Calculated properties

Formula  Case  Method  Remark  Result
reaction Ti(CH3CH(CH3)O)N* → TiN* + CH3CH(CH3)O* on N/Ti-terminated TiN(100)  -  rev-vdW-DF2  this method missed its lab check  activation energy from the adsorbed reactant 1.61 eV
reaction Al(N(CH3)2)2(Cp)* → Al(N(CH3)2)2* + (Cp)* on Al-terminated RuAl(100)  -  rev-vdW-DF2  this method missed its lab check  activation energy from the adsorbed reactant 0.41 eV; transition-state energy relative to the gas-phase reactant -2.75 eV
surface reaction MoHCl4_ads → MoCl4_ads + H_ads on single-crystal Mo(110)  -  optB88-vdW//rev-vdW-DF2  the same calculation in rev-vdW-DF2 missed its lab check; the saddle is mainly another motion than the bond's breaking  activation energy from the adsorbed reactant 0.33 eV
bond scission in Mo(HF)(NH)F5* to give Mo(NH)F5* and HF* on a β-Mo2N(001) slab terminated by Mo and N atoms  -  r2SCAN+rVV10//rev-vdW-DF2  the same calculation in rev-vdW-DF2 missed its lab check; a bond is so stretched that an adsorbate may be little more than its pieces; may include the slab's own magnetism; only an estimate, as no saddle converged  activation energy from the adsorbed reactant 0.09 eV
reaction Ru(hfac)(CO)* → Ru(hfac)* + CO* on Ru(0001)  hfac: hexafluoroacetylacetonate  r2SCAN+rVV10//rev-vdW-DF2  the same calculation in rev-vdW-DF2 missed its lab check  activation energy from the adsorbed reactant 0.21 eV
CHC(C)O(ads) → CCO(ads) + CH(ads) on O-covered Rh(211), initial O coverage 16.9 atoms nm⁻²  in-plane cell area 1.07 nm²  rev-vdW-DF2  this method missed its lab check on clean surfaces' barriers; the surface itself rearranges; the layer rearranges into a higher form than its reference, and a lower one may exist; an adsorbed state may be short-lived; the layer has a lower arrangement that the search missed; may include a further rebuilding of the surface; the layer is metastable  activation energy from the adsorbed reactant 0.89 eV
elementary step Al(N(CH3)2)(CH3)2* → N(CH3)2* + Al(CH3)2* on Al3Ti(110) with Al termination  -  rev-vdW-DF2  this method missed its lab check; only an estimate, as no saddle converged; further bonds break past the saddle  activation energy from the adsorbed reactant 0.68 eV; transition-state energy relative to the gas-phase reactant -1.01 eV
reaction Ru(chd)(CO)* → Ru(CO)* + chd* on Ru/Si-terminated CsCl-type RuSi(110)  chd: 1,3-cyclohexadiene  RPBE//rev-vdW-DF2  the path may rise further; only an estimate, as no saddle converged  activation energy from the adsorbed reactant 1.67 eV